First-principles data

r2SCAN molecular dynamics predicts that one impact of a neutral 25 eV Xe atom on adsorbate-free Cu(111) (normal incidence, impact line 0.71 Å from one top Cu atom and 1.90 Å from another top Cu atom, slab at 0 K) (remark: one trajectory, not a mean) has an outgoing kinetic energy of the scattered xenon projectile of 3.25 eV, a fraction of incident energy retained by the reflected Xe of 13.0 %, an exit angle of the scattered Xe from the surface normal of 7 ° and a deflection angle of the reflected Xe from its incoming direction of 173 °.